Ca3GaO in Pm-3m, No. 221, (001) biaxial strain, ε = +1.6%; r2SCAN+rVV10 (remark: doubtful: the k-mesh, or the interpolation on it, may be too coarse); E(ε) − E(0): 3.014 meV atom⁻¹; mean in-plane stress σ_∥ (positive = tensile): 1.421 GPa
MgHfF6 in Fm-3m; GGA-PBEsol (remark: without LO-TO splitting); highest Γ-point phonon frequency: 657 1/cm
Cd3As2O8 in P-1, No. 2; LDA; directional harmonic mean hole mass ⟨1/m_h*⟩⁻¹: 1.698 m0
Zr3PtAl3Ge2 in P-62m, No. 189; PET-OMat-S (machine-learned potential); Hill-averaged shear modulus G_H: 31.60 GPa; Hill-averaged Young's modulus: 87.06 GPa; elastic stiffness coefficient c11: 143.0 GPa; elastic stiffness coefficient c12: 122.4 GPa; elastic stiffness coefficient c13: 84.66 GPa; elastic stiffness coefficient c33: 199.1 GPa